crystal	space group	system	method	remark	log₁₀ solubility of N (N/host atomic ratio) at 100 °C	log₁₀ solubility of N (N/host atomic ratio) at 400 °C	log₁₀ solubility of N (N/host atomic ratio) at 800 °C
W	Im-3m	interstitial N, under 1 bar each of NH3 and H2, if no compound forms	RPBE on rescaled r²SCAN geometries	the same calculation in r2SCAN missed its lab check on heats of solution	-29.4	-15.5	-8.9